| compound | symmetry | system | functional | remark | surface energy [J/m^2] |
|---|---|---|---|---|---|
| Cs3H2F | #71 | (001) slab, 19.6 Å slab | LDA | doubtful: it includes the strain energy of another functional's geometry | 0.26 |
| Ir4Sc5Mg | #123 | (110) slab, 4.4 Å slab | r2SCAN+D3(BJ) | - | 1.82 |
| Pd2Sc2Ge | #15 | (110) slab, 9.5 Å slab | r²SCAN | - | 1.58 |
| Rh2BaB2 | #139 | (101) slab, 11.0 Å slab | rev-vdW-DF2 | doubtful: it includes the strain energy of another functional's geometry | 1.64 |
| MgCu6Zn6 | P6/mmm | (10-11) surface, 3.8 Å film | PET-MAD-S 1.6 (machine-learned potential) | - | 1.37 |
| Rh3Co4 | R3m | (11-20) surface, 5.2 Å film | MACE-MPA-0 (machine-learned potential) | - | 2.24 |
| CuNiCo | #129 | (100) slab, 3.7 Å slab | rev-vdW-DF2 | doubtful: it includes the strain energy of another functional's geometry | 2.39 |
| La5As4S | I4/mmm | (110) surface, 12.1 Å film | PBEsol | - | 0.65 |